* Bi2Ti4Sb5As in Amm2, (010) plane strained biaxially by +1.2%: PET-OMat-S (machine-learned potential) lowest optical phonon at the zone centre (negative if imaginary) 59.89 cm⁻¹
* Zn3Cd4S5Te2 in R3m, (0001) plane strained biaxially by -0.5%: PET-OMat-S+D3(BJ) (machine-learned potential) lowest optical phonon at the zone centre (negative if imaginary) 16.02 cm⁻¹
* Ga2Ag2S3Te in C2, (010) plane strained biaxially by +0.75%: revPBE0 lowest optical phonon at the zone centre (negative if imaginary) 34.75 cm⁻¹
* Ti3Pb2O8 in C2/m, (010) plane strained biaxially by +0.5%: GGA-PBEsol lowest optical phonon at the zone centre (negative if imaginary) 72.86 cm⁻¹, mean electronic relative permittivity 6.332, long-wavelength refractive index (mean over directions) 2.516
* Zn2Cu2SrBa in P-3m1: GGA-PBEsol lowest optical phonon at the zone centre (negative if imaginary) 62.09 cm⁻¹, resistivity from phonons at 300 K (in the basal plane) 14.98 μΩ cm, resistivity from phonons at 300 K (along c) 34.80 μΩ cm, electron-phonon coupling constant λ 0.337, electrons' mean free path at 300 K 9.398 nm
* Ag2SrSe2 in P-3m1, fixed SrAg2S2 cell: SevenNet-0 (machine-learned potential) lowest optical phonon at the zone centre (negative if imaginary) 63.37 cm⁻¹
* BN in P-6m2, under uniaxial strain of +1% in the [0001] direction: r2SCAN+rVV10 lowest optical phonon at the zone centre (negative if imaginary) 52.18 cm⁻¹
* Zn3SnSe2STe in Cm: r²SCAN lowest optical phonon at the zone centre (negative if imaginary) 62.29 cm⁻¹
* In6CdZn2Y3 in C2/m: PET-OMAD-S (machine-learned potential) lowest optical phonon at the zone centre (negative if imaginary) 27.81 cm⁻¹
* InAlPSb in Pmm2, on the lattice of InGaPSb: PET-OMAD-S (machine-learned potential) lowest optical phonon at the zone centre (negative if imaginary) 30.71 cm⁻¹
* CuF3 in R-3c, (10-10) plane strained biaxially by -1.2%: r²SCAN lowest optical phonon at the zone centre (negative if imaginary) 104.3 cm⁻¹
* tetragonal CuSrO2, +4.5% shear, axes [110] and [001]: GGA-PBEsol lowest optical phonon at the zone centre (negative if imaginary) 139.9 cm⁻¹
* HgPdSc4 in P4/mmm: SevenNet-l3i5 (machine-learned potential) lowest optical phonon at the zone centre (negative if imaginary) 47.90 cm⁻¹
* CrGe2 in I4/mmm: r²SCAN lowest optical phonon at the zone centre (negative if imaginary) 191.0 cm⁻¹
* GaCo3Sc2 in R-3m, P = 10 GPa: GGA-PBEsol lowest optical phonon at the zone centre (negative if imaginary) 121.1 cm⁻¹
* LiLaCaS3 in C2/m: PET-MAD-S 1.6 (machine-learned potential) lowest optical phonon at the zone centre (negative if imaginary) 67.42 cm⁻¹